DFT results

formula & symmetry & case & method & result \\
\hline
BRh6Sc2 (111) & Fm-3m & d_slab = 4.6 Å & r2SCAN meta-GGA & vacuum work function 4.64 eV \\
Ta5Mo4 & I4/mmm & (110) surface, 13.6 Å film & DFT-LDA & density of states N(E) averaged over approximately EF ± 0.2 eV 0.808 states/eV per atom \\
Al4Ga3MgSr2 & C222 & substitutional Ba on the Sr site (Ba_Sr), 1 out of 6 & r2SCAN+SOC & density of states N(E) averaged over approximately EF ± 0.4 eV 0.242 states/eV per atom \\
Au6HfPd2 & - & (100)-oriented film, approximately 12 Å thick, indexed in the unit cell of the ordered structure & HSE06 hybrid DFT & vacuum work function 4.55 eV \\
Hf3N6Ti2V & P3m1 & - & optB88-vdW & density of states N(E) averaged over approximately EF ± 0.4 eV 0.453 states/eV per atom \\
La3Cu2 & I4/mmm & - & r2SCAN meta-GGA & atomic volume 26.9 Å³/atom \\
BPt2 & P63/mmc & substitutional Fe on the Pt site (Fe_Pt), 1 out of 16 & r2SCAN meta-GGA & energy of substitution 0.20 eV \\
SeSiY2 (10-10) & R-3m & d_slab = 7.0 Å & r2SCAN+D3(BJ) & surface energy γ 1.75 J m-2 \\